{"formula": "MoPtPd", "sg": "Imm2", "case": "(110)-oriented surface, 11.2 Å thick film", "xc": "r²SCAN", "surface energy [J/m²]": 2.11}
{"formula": "ordered In0.8Al0.2As0.6Sb0.4", "sg": "Cm", "case": "(010)-oriented surface, 6.5 Å thick film", "xc": "PET-MAD-S 1.6 (machine-learned potential)", "surface energy [J/m²]": 0.58}
{"formula": "Al3As2Sb", "sg": "P63mc", "case": "(10-10)-oriented surface, 7.1 Å thick film", "xc": "WC", "remark": "doubtful: it includes the strain energy of another functional's geometry", "surface energy [J/m²]": 0.60}
{"formula": "Ga4AlN2P3", "sg": "R3m", "case": "(11-20) surface, 3.6 Å film", "xc": "HSE", "remark": "doubtful: it includes the strain energy of another functional's geometry", "surface energy [J/m²]": 0.38}
{"formula": "Be3ZnO4", "sg": "I-42m", "case": "(100) surface, 4.0 Å film", "xc": "GGA-PBEsol", "surface energy [J/m²]": 3.07}
{"formula": "LaRhIn2", "sg": "Cmcm", "case": "(001)-oriented surface, 7.9 Å thick film", "xc": "optB88-vdW", "remark": "doubtful: it includes the strain energy of another functional's geometry", "surface energy [J/m²]": 1.17}
{"formula": "NbW2Mo", "sg": "Fm-3m", "case": "(110)-oriented surface, 6.7 Å thick film", "xc": "GGA-PBEsol", "surface energy [J/m²]": 3.35}
{"formula": "BaRh4Sn6", "sg": "I-42m", "case": "(001) surface, 9.6 Å film", "xc": "HSE", "remark": "doubtful: it includes the strain energy of another functional's geometry", "surface energy [J/m²]": 1.02}
{"formula": "Fe2CoAl", "sg": "F-43m", "case": "(110)-oriented surface, 6.0 Å thick film", "xc": "HISS", "remark": "doubtful: it includes the strain energy of another functional's geometry", "surface energy [J/m²]": 1.31}
{"formula": "CaAu2In2", "sg": "I4/mmm", "case": "(100) surface, 8.6 Å film", "xc": "PET-OMat-S (machine-learned potential)", "surface energy [J/m²]": 0.53}
{"formula": "LaZnAs2", "sg": "P4/nmm", "case": "(100)-oriented surface, 8.1 Å thick film", "xc": "GAM", "remark": "doubtful: it includes the strain energy of another functional's geometry", "surface energy [J/m²]": 0.29}
{"formula": "ordered Cd0.8Hg0.2Se0.2Te0.8", "sg": "Cm", "case": "(010)-oriented surface, 4.5 Å thick film", "xc": "LDA", "surface energy [J/m²]": 0.29}
{"formula": "Cs2TcBr4I2", "sg": "I4/mmm", "case": "(100)-oriented surface, 7.8 Å thick film", "xc": "r²SCAN+SOC", "remark": "doubtful: it includes the strain energy of another functional's geometry", "surface energy [J/m²]": 0.11}
{"formula": "Al2B3P4As", "sg": "R3m", "case": "(11-20)-oriented surface, 6.9 Å thick film", "xc": "MACE-MPA-0 (machine-learned potential)", "surface energy [J/m²]": 0.53}
{"formula": "PrAlGe", "sg": "I41md", "case": "(110)-oriented surface, 4.4 Å thick film", "xc": "MACE-MPA-0 (machine-learned potential)", "surface energy [J/m²]": 0.99}
{"formula": "IrPtSi", "sg": "F-43m", "case": "(110)-oriented surface, 6.0 Å thick film", "xc": "HSE", "remark": "doubtful: it includes the strain energy of another functional's geometry", "surface energy [J/m²]": 2.29}